| crystal | case | theory | magnetization integrated over the atomic spheres of the Cl at 13.36 fs [μ_B] | magnetization integrated over the atomic spheres of the Cl at 25.07 fs [μ_B] | magnetization integrated over the atomic spheres of the Cl at 42.01 fs [μ_B] | magnetization integrated over the atomic spheres of the Cl at 63.47 fs [μ_B] | magnetization integrated over the atomic spheres of the Cl at 85.17 fs [μ_B] |
|---|---|---|---|---|---|---|---|
| initially bare Cu(111), then modified (added Cl: 4.6 per nm²) | recoil ejection of Cl from the surface, kick along the outward normal to the Cl atom, which has 3 Cl-Cu bonds to the surface and is outermost, 0.66 nm² cell at 0 K, one trajectory after a recoil of 3.74 eV | r²SCAN molecular dynamics | 0.00 | 0.00 | 0.00 | 0.00 | 0.00 |